Simulation summary

At the AM05 level, In2CS [P-4m2] (remark: doubtful) shows an electron band mass of 0.06 m₀. At the r2SCAN+SOC level, NbW2Mo8 [C2/m] (-2.4% equibiaxial strain in (010)) shows a density of states within about 0.4 eV of the Fermi energy of 0.504 states/eV per atom. According to DFT (r2SCAN), In4Ga2Sb3As3 [P-4m2] has a Hill shear modulus of 27.71 GPa, a modulus of elasticity (Hill average) of 70.68 GPa, a C11 of 93.37 GPa, a C12 of 24.57 GPa, a C13 of 39.41 GPa and a C33 of 78.73 GPa. At the r2SCAN+rVV10 level, Mo2VSe2Te4 [P3m1] (+2% biaxial strain in the (0001) plane, other dimensions held) shows an average nearest-neighbor distance of 2.670 angstrom, a minimum first-shell distance around Mo of 2.724 angstrom and a longest Mo–neighbour distance in the first coordination sphere of 2.728 angstrom.